crystal & system & method & remark & ¹¹⁵In quadrupole coupling C_Q (eQV_zz/h) [MHz] \\
\hline
amorphous InGaZnO4 of low density (4.75 g/cm³) & In atom (bonded to 5 O; to 4 O without the defect; 3.06 Å from the defect) at interstitial H (charge +1; as a hydroxyl; nearest metals Zn at 2.6 Å, Zn at 2.6 Å and In at 3.1 Å) & LAK on r2SCAN geometries & such values missed their lab check, which had only other elements; a learned potential made the glass & -316 \\